Simulation summary

| Compound | Space group | Method | Result |
|---|---|---|---|
| Mn3Cr2S8 | Imm2 | DFT (r2SCAN) | formation energy per atom -0.94 eV per atom |
| CsMnCl3 | No. 166 | r²SCAN+rVV10 | calculated band gap 3.43 eV |